[DD-RSH-CAM] C3H9Br2IS (space group C2/c): computed smallest direct gap = 5.353 eV
[DFT-r2SCAN] Ta3WC3 (space group R3m): formation energy = -0.44 eV per atom